Calculated properties

GGA-PBE gives Sn₂Si₄CGe₅ [P1] a density of states within about 0.4 eV of the Fermi energy of 0.133 states/eV per atom.
optB88-vdW gives a Bi-for-Se substitution (BiSe) (site 1 of 2) in Pt₂SSe₂Te [Pm] (12.5% Bi) a density of states within about 0.4 eV of the Fermi energy of 0.273 states/eV per atom.
rSCAN predicts that a neutral Ag vacancy defect (VAg) (next to 8 Ag and 4 Au) in AuAg₉InSn [P4mm] (24-atom cell) has a density of states within about 0.4 eV of the Fermi energy of 0.298 states/eV per atom.
GGA-PBE predicts that a Bi-for-Co substitution (BiCo) in MgCoO₂ [R3̄m] (25% Bi) has a density of states within about 0.4 eV of the Fermi energy of 0.323 states/eV per atom, a spin polarization around the Fermi energy of -99.98 %, a total spin magnetic moment of the cell of 8 μ_B and a largest single-site spin moment (m_max) of 2.339 μ_B.
r2SCAN meta-GGA predicts that LuPtIn [P6̄2m] has a density of states within about 0.4 eV of the Fermi energy of 0.535 states/eV per atom.
GGA-PBE gives neutral Zr on the Sn site (ZrSn) in ZrSnSe₄ [Imma] (24-atom cell) a density of states within about 0.4 eV of the Fermi energy of 0.258 states/eV per atom.
GGA-PBE gives an Y-for-Hf substitution (YHf) in C11b HfPd₂ (under +2.4% of biaxial strain in the (001) plane, 11.1% Y) a density of states within about 0.4 eV of the Fermi energy of 0.579 states/eV per atom.
vdW-DF-C09 predicts that neutral As on the C site (AsC) in Nb₂CAs MAX phase (32-atom cell) has a density of states within about 0.4 eV of the Fermi energy of 0.367 states/eV per atom.
GGA-PBEsol predicts that a Pb-for-Bi substitution (PbBi) in Cu₂GaBi [P6̄m2] (1 in 8) (remark: doubtful) has a density of states within about 0.4 eV of the Fermi energy of 0.298 states/eV per atom.
SCAN predicts that Sr₂MoCrO₆ [P4/mmm] (remark: not the ground state) has a density of states within about 0.4 eV of the Fermi energy of 0.189 states/eV per atom, a spin polarization around the Fermi energy of -41.67 % and a largest single-site spin moment (m_max) of 2.656 μ_B.
rev-vdW-DF2 gives NiSc [P4/mmm] (under +3% of biaxial strain in the (001) plane) a density of states within about 0.4 eV of the Fermi energy of 0.719 states/eV per atom.
GGA-PBEsol predicts that neutral Si on the Ge site (SiGe) in Si₃C₂Ge [Pmm2] (24-atom cell) has a density of states within about 0.4 eV of the Fermi energy of 0.131 states/eV per atom.
r2SCAN meta-GGA predicts that Fe substituting for Rh in Rh [Fm-3m] (6.25% Fe) has a density of states within about 0.4 eV of the Fermi energy of 1.252 states/eV per atom, a spin polarization around the Fermi energy of 1.25 %, a total spin magnetic moment of the cell of 2.475 μ_B and a largest single-site spin moment (m_max) of 3.278 μ_B.
GGA-PBEsol gives a sheet of TaMo3S8 (remark: doubtful) a density of states within about 0.4 eV of the Fermi energy of 0.308 states/eV per atom.
r2SCAN meta-GGA predicts that a Mo-for-Nb substitution (MoNb) in NbGa₃ [I4/mmm] (20% Mo) has a density of states within about 0.4 eV of the Fermi energy of 0.211 states/eV per atom.
r2SCAN meta-GGA gives a neutral Ti-on-Zr antisite in ZrTiN2 [R-3m] (32-atom cell) a density of states within about 0.4 eV of the Fermi energy of 0.381 states/eV per atom.
r2SCAN meta-GGA gives Ta₃Nb₅N₈ [P3m1] a density of states within about 0.4 eV of the Fermi energy of 0.077 states/eV per atom.
r2SCAN meta-GGA gives a Si-for-As substitution (SiAs) in lautite (CuAsS) [Pnma] (1 in 8) a density of states within about 0.4 eV of the Fermi energy of 0.187 states/eV per atom.
DFT-LDA predicts that a Sn-for-Nb substitution (SnNb) in Ti₂NbN₃ [I4/mmm] (1 in 5) has a density of states within about 0.4 eV of the Fermi energy of 0.429 states/eV per atom.
GGA-PBEsol predicts that Co substituting for Ir in Ti2Ru2IrRhAl2 [I4mm] (1 in 4) (remark: doubtful) has a density of states within about 0.4 eV of the Fermi energy of 0.293 states/eV per atom.
GGA-PBEsol predicts that ZrZn₃ [P6₃/mmc] has a density of states within about 0.4 eV of the Fermi energy of 0.395 states/eV per atom.
DFT-LDA gives a Pd-for-Cu substitution (PdCu) in RuNiCu₂Al₄ [Cmmm] (12.5% Pd) a density of states within about 0.4 eV of the Fermi energy of 0.378 states/eV per atom.
r2SCAN+SOC predicts that Zr₃TiN₄ [P4/mmm] (under +0.75% of biaxial strain in the (001) plane) has a density of states within about 0.4 eV of the Fermi energy of 0.384 states/eV per atom.
AM05 predicts that a Pt-for-Ni substitution (PtNi) (site 2 of 4) in Fe₂Ni₃Zn [P4/mmm] (16.7% Pt) has a density of states within about 0.4 eV of the Fermi energy of 0.722 states/eV per atom, a spin polarization around the Fermi energy of -43.28 %, a total spin magnetic moment of the cell of 13.2 μ_B and a largest single-site spin moment (m_max) of 2.679 μ_B.